formula & space group & system & method & remark & E$_f$ [eV per atom] & experiment \\
\hline
HfRuSi & P-62m & - & PBEsol & - & -1.0 & - \\
CuSe & P4$_2$/mmc, No. 131 & - & r2SCAN & doubtful: it includes the strain energy of another functional's geometry & -0.1 & CuSe (α, P63/mmc): formation enthalpy -39.5 kJ/mol, or -0.205 eV/atom (298.15 K, direct synthesis calorimetry) \\
AgSe & C2/c, No. 15 & - & LDA & - & 0.0 & - \\
ordered W$_{0.5}$Mo$_{0.5}$O$_3$ & P4/nmm, No. 129 & - & PBE & - & -2.1 & - \\
PbHgSeTe & Pmm2, No. 25 & - & PBEsol & - & -0.1 & - \\
Ba$_2$CoS$_2$Br$_2$ & I4/mmm, No. 139 & in the ferromagnetic phase & r2SCAN & doubtful: it includes the strain energy of another functional's geometry & -1.9 & - \\
TaW$_2$N$_3$ & P$\bar{6}$2c, No. 190 & - & PBE & - & -0.4 & - \\
Co$_3$Pt$_3$Cu$_6$B$_5$ & P$\bar{6}$2m, No. 189 & - & PBE & - & 0.0 & - \\
Cd2SeTe & R3m & - & BLYP & - & -0.6 & - \\
BiPSeTe2 & R3m & - & LDA & - & -0.1 & - \\
SrZrO$_3$ & P4/mbm, No. 127 & - & PBEsol & - & -3.4 & SrZrO3 (Pnma): formation enthalpy -1767.3 kJ/mol (298 K) \\
FePtPd & Imm2, No. 44 & - & LAK & doubtful: it includes the strain energy of another functional's geometry & -0.2 & - \\